{"compound": "tetragonal AgTlF4", "space_group": "I4_1/a", "method": "DFT-r2SCAN", "cell volume per atom [Å³/atom]": 14.1}
{"compound": "monoclinic CoSr2Se4", "space_group": "Pc", "method": "DFT-r2SCAN", "cell volume per atom [Å³/atom]": 25.5}
{"compound": "CaSn(CO3)2", "space_group": "P63/mmc", "method": "DFT-r2SCAN", "cell volume per atom [Å³/atom]": 13.5}
{"compound": "monoclinic Mo9O26Cl2", "space_group": "Cm", "method": "r2SCAN+rVV10", "cell volume per atom [Å³/atom]": 14.4}
{"compound": "orthorhombic CoMnB", "space_group": "Fmmm", "method": "DFT-r2SCAN", "cell volume per atom [Å³/atom]": 9.1}
{"compound": "LuY7Cu8Ge8", "space_group": "P3m1", "system": "no spin", "method": "r2SCAN+rVV10", "cell volume per atom [Å³/atom]": 18.6}
{"compound": "Ruddlesden-Popper ZrSr2O4", "method": "DFT-r2SCAN", "cell volume per atom [Å³/atom]": 15.5}
{"compound": "triclinic AlCu5O4", "space_group": "P-1", "method": "DFT-r2SCAN", "cell volume per atom [Å³/atom]": 10.6}